{"compound": "Si-for-Al substitution at the Σ7 (321)[-111] STGB of CsCl-type NiAl", "system": "substituting for Al 2.8 Å from the boundary plane, one solute atom per 0.92 nm²", "method": "r²SCAN", "remark": "not checked against measurements", "bulk-to-segregation-site energy difference for the solute, substitutional in bulk NiAl as reference (negative = exothermic segregation) [eV]": -0.12}